the dissociation of BHOCH(CH2N(CH3)2)(CH3)* into dmap* and BH* on the Ni(111) surface (dmap: 1-dimethylamino-2-propoxide) was studied in harmonic transition-state theory on RPBE//rev-vdW-DF2, where its decadic logarithm of the forward rate coefficient in s⁻¹ at 200 °C equals -3.9, its decadic logarithm of the forward rate coefficient in s⁻¹ at 300 °C equals -0.9, its decadic logarithm of the forward rate coefficient in s⁻¹ at 400 °C equals 1.1 and its lg(k_rev/s⁻¹) at 300 °C, site-normalised, unit coverages equals 5.7.

Within HISS, interstitial O near the a-HfO2/a-SiO2 interface (2.2 Å into the amorphous SiO2 from interface 2, bonded to 1 O + 1 Si at charge 0, bonded to 1 Hf + 1 Si at charge -2, Fermi level at the VBM of amorphous HfO2, against O2 molecules) (remark: one site in one model; includes a wider rearrangement of the stack; not converged with the cell's size; not checked against measurements) is found to have an E^f (q = -2) of 4.89 eV.

N at the asymmetric 52.2° grain boundary (3 -4 0)/(2 -11 10) (Σ75) in fcc Rh (lowest arrangement found, 3.69 solute atoms per nm²) was studied in r²SCAN (remark: the solute changed the boundary's structure; a lower structure may exist), where its shortest nitrogen-rhodium distance equals 1.89 Å, its Bader charge averaged over the nitrogen impurity atoms equals -0.82 e and its average Voronoi volume per N solute atom equals 10.8 Å^3.

Bis(ethylcyclopentadienyl)ruthenium adsorbed on a full inhibitor layer of HCOOH (bound by HCOOH + OH* → CHO2* + H2O; 1.4 per nm²) on SiOCH, modeled as methylated amorphous SiO2 with 2.8 Si-CH3 and 1.4 OH per nm² (1.45 nm² supercell, gas pressure 10 Pa) was studied in transition-state theory on r²SCAN+rVV10 (remark: not checked against measurements; one patch of a glass that a learned potential made; the slab may have a lower form; with estimated vibrations), where its base-10 logarithm of the equilibrium fractional coverage of the intact adsorbate at 250 °C, without reactions equals -8.7.

Within r²SCAN, the recoil ejection of F from the surface of H/Si0.5Ge0.5(100)-(2×1) (1 H per dimer atom) + HF (4.9 nm⁻²) (T = 0 K, cell area A = 1.22 nm², outward recoil ⊥ surface, outermost F bound to 1 surface Si) is found to have a F–Si bond length to the surface before the recoil of 1.58 Å and a Bader charge on the kicked F atom before the kick of -0.84 e.

Within optB88-vdW//rev-vdW-DF2, BH3(ads) on Mo(111) (remark: the same calculation in rev-vdW-DF2 missed its lab check on binding energies) is found to have a harmonic ΔG_ads at 200 °C, 10 Pa of -1.47 eV, a harmonic ΔG_ads at 300 °C, 10 Pa of -1.22 eV and a harmonic ΔG_ads at 400 °C, 10 Pa of -0.98 eV.

A Si atom (bonded to 4 Si at 2.31 to 2.41 Å; 0.9 Å into the Si from the interface) in a stack of nitrided SiO2 on (110) silicon was studied in HSE (remark: one small model of the interface), where its IAO partial charge on Si in the ground state equals -0.19 e.

Within r²SCAN with a full core hole, an O atom (neighbours Zn at 1.95 Å (which has 4 O), Zn at 1.97 Å (3 O), Zn at 2.00 Å (4 O), In at 2.30 Å (5 O); 1.88 Å from the defect) at an O vacancy (charge +2; the missing O was bonded to 1 In and 3 Zn; nearest metals In at 2.0 Å, Zn at 2.4 Å, Zn at 2.4 Å, Zn at 2.5 Å and Zn at 3.1 Å) in a-InGaZnO (In:Ga:Zn = 1:1:4) (1 eV broadening, energies calibrated against the measured ZnO peak) (remark: not checked against measurements; a learned potential made the glass) is found to have a σ_peak (O K-edge absorption, 1st of 4 peaks) of 1.13 Mb, an O K-edge absorption cross section at the 2nd of 4 peaks of 0.77 Mb, an oxygen K-edge X-ray absorption cross section at peak 3 of 4 of 0.53 Mb and an oxygen K-edge X-ray absorption cross section at peak 4 of 4 of 0.52 Mb.

Within r²SCAN-D4/SMD//B3LYP-D4, the solution reaction H2O2 + Ti(OH)3(OHf(OH)3) → Hf(OH)3(OOH) + Ti(OH)4 (solvent: water) (1 molar in pure water, molecules treated as undissociated, explicit solvent omitted) (remark: checked against only a few measurements) is found to have a Gibbs free energy of reaction at 25 °C of 9.1 kJ/mol.

single V atom on freestanding pristine monolayer 1H-WSe2 was studied in r²SCAN+rVV10 (remark: this method missed its lab check; a lower state that displaces an atom of the sheet isn't counted), where its E_bind at the most favourable binding site, free-atom reference, positive when bound equals 1.59 eV and its E_f at the lowest-energy site (μ_V = bulk V) equals 3.32 eV.

Within r²SCAN+rVV10, the reaction MoF6 → MoF5* + F* (dissociative adsorption) on clean iridium (111) surface (surface supercell of 1.02 nm²) (remark: this method missed its lab check on barriers; a lower path may exist; other bonds change too) is found to have a transition-state energy relative to the adsorbed state of 0.44 eV, a ΔETS with reactants at infinite separation as reference of -0.70 eV, a reverse activation energy of 0.07 eV and an overall activation energy, largest rise from any state to a later one of 0.44 eV.

Methoxo(methyl)bis(methylcyclopentadienyl)hafnium adsorbed on a full inhibitor layer of acetylacetone (enol) (bound by Hacac + OH* → C5H7O2* + H2O; 3.3 per nm²), less one molecule per cell, on a-HfO2 with an OH site density of 6.7 sites/nm² (1.19 nm² supercell, gas pressure 10 Pa) was studied in transition-state theory on rev-vdW-DF2//r²SCAN+rVV10 (remark: not checked against measurements; one patch of a glass that a learned potential made; with estimated vibrations), where its base-10 logarithm of the equilibrium fractional coverage of the intact adsorbate at 250 °C, without reactions equals -8.5.

Within ωB97M-V/SMD//B3LYP-D4, the intermediate (INT) along the aqueous-phase pathway for Ge–Si bond breaking by the OH⁻ anion in the GeH(SiH3)2-SiH3 cluster model of SiGe (3 further explicit waters, etchant at 1 mol/L, direct path with no adduct; at this point: with the bond broken and a new group on the center) is found to have an IAO atomic charge at the Ge centre of 0.46 e, a partial charge on the leaving silicon from intrinsic atomic orbital analysis of -0.27 e and a WBI of the newly formed Ge–O bond of 0.72.

Within r²SCAN+rVV10, the reaction C3H8(g) → CH(CH3)2* + H* (dissociative adsorption) at two neighbouring top atoms (bare Si and bare Si) on otherwise H-terminated 4H-SiC(0001) (surface supercell of 0.98 nm²) is found to have a TS distance between the C and Si atoms that become bonded of 2.23 Å, a TS distance between the H and Si atoms that become bonded of 2.05 Å, a transition-state interatomic distance of the C–H bond broken in the reaction of 1.35 Å and a minimum possible magnitude of the imaginary frequency at the saddle point of 1011 cm-1.

Within GGA-PBEsol, the Σ51 (551)[1-10] symmetric tilt grain boundary in diamond-cubic Ge (remark: not checked against measurements) is found to have a W_sep of 1.82 J/m2.

F on O's site in amorphous In-Ga-Zn oxide (In:Ga:Zn = 1:4:1) (at an O site originally bonded to Ga at 1.83 Å, Ga at 1.87 Å, In at 2.25 Å) was studied in DD-PBE0 (remark: a learned potential made the glass; not checked against measurements; one site in one model), where its Ec − ε(+/-) equals -0.17 eV.

A Ga atom (bonded to 4 O; 3.82 Å from the defect) at interstitial H (charge -1; as a hydroxyl; nearest metals Ga at 2.6 Å, Ga at 2.6 Å, Ga at 2.8 Å, Ga at 2.9 Å and Ga at 3.1 Å) in amorphous Ga2O3 was studied in r²SCAN (remark: not checked against measurements; a learned potential made the glass; metals trap two of the electrons, and in HSE06 such forms are almost never as stable as charge +1; includes a lasting rearrangement of the glass; without the cell's charged background, about 0.2 eV higher per unit of positive charge; with the core hole its sign may differ), where its initial-state Ga 1s binding energy relative to the average for gallium in the defect-free film equals -0.20 eV and its Ga 1s binding energy shift without final-state effects, relative to the same atom in the absence of the defect equals 0.13 eV.

Substitutional Zr on the Ga sublattice at an anti-phase boundary on (110) in GaAs (F-43m) (laterally shifted from the ideal geometry, q = +1, referenced to the corresponding bulk site) was studied in r²SCAN (VASP) (remark: not checked against measurements), where its E_seg (0.9 Å from the fault midplane, coordinated by 1 Ga + 3 As) equals 0.564 eV, its site energy ΔE for 4-fold As coordination, 3.0 Å from the central plane of the planar defect equals -0.074 eV, its site energy ΔE for 4-fold As coordination, 5.0 Å from the central plane of the planar defect equals -0.027 eV and its site energy ΔE for 4-fold As coordination, 7.0 Å from the central plane of the planar defect equals -0.017 eV.

Within r²SCAN, Cr interstitial at the 30° Shockley partial dislocation in Si (Fd-3m) (Burgers vector 1/6⟨112⟩, line along ⟨110⟩, glide plane (111), core structure: glide set, with its core atoms paired along the line, one defect per 15.4 Å of line) (remark: this method missed its lab check) is found to have an Eb to the dislocation (Eb > 0 attractive), EF − E_VBM = 0.14 eV of 0.41 eV and an Eb to the dislocation (Eb > 0 attractive), EF − E_VBM = 0.73 eV of 0.39 eV.

Within transition-state theory on r²SCAN+rVV10, a lone Ru adatom on the Sn-alloyed Cu(111) surface, with Sn in 25% of top-layer sites (remark: not checked against measurements; functionals disagree on its spin; the added element's arrangement is assumed) is found to have a hop frequency per pathway in the easiest direction at 25 °C of 11000 s⁻¹, a hop frequency per pathway in the easiest direction at 100 °C of 530000 s⁻¹, a hop frequency per pathway in the easiest direction at 250 °C of 4.3e+07 s⁻¹ and a hop frequency per pathway in the easiest direction at 400 °C of 4.9e+08 s⁻¹.

a single Co adatom on Ta(110) with In in a quarter of its top layer was studied in transition-state theory on r²SCAN+rVV10 (remark: not checked against measurements; functionals disagree on its spin; the added element's arrangement is assumed), where its hop frequency per pathway in the easiest direction at 25 °C equals 3.1e-05 s⁻¹, its hop frequency per pathway in the easiest direction at 100 °C equals 0.084 s⁻¹, its hop frequency per pathway in the easiest direction at 250 °C equals 680 s⁻¹ and its hop frequency per pathway in the easiest direction at 400 °C equals 100000 s⁻¹.

Within r²SCAN, an O atom (bonded to 1 In, 1 Ga and 1 Zn at 1.93 to 2.09 Å) in glassy InGaZnO4 (defect-free, melt-quenched sample 2) (remark: such values missed their lab check; a learned potential made the glass) is found to have a ¹⁷O quadrupole coupling constant (C_Q) of 3.28 MHz and a ηQ of 0.54.

the aqueous cleavage of the Si-N bond of SiCl(OH)2-NHSiH3 (a cluster model of nitride with leftover Cl) by water (in neat water with 3 additional explicit waters, associative route) was studied in LC-ωPBE-D3(BJ)/SMD//B3LYP-D4 (remark: this method missed its lab check; in ωB97M-V/SMD it lies below a neighboring minimum, so is no barrier from that side), where its Gibbs free energy of the second transition state (H transfer) relative to the separated reactants at 25 °C equals 48.1 kJ/mol and its relative Gibbs energy of the third transition state (hydrogen transfer, 25 °C, separated reactants = 0) equals 54.6 kJ/mol.

atomic N adsorbed on Si-terminated MnP-type RhSi(011) (axes b < a < c) was studied in rev-vdW-DF2, where its Bader charge on the adsorbate (net) equals -1.63 e, its ΔΦ_ads at an area of 1.58 nm² per adsorbate equals 0.04 eV and its maximum harmonic vibrational wavenumber of the adsorbate equals 561 cm-1.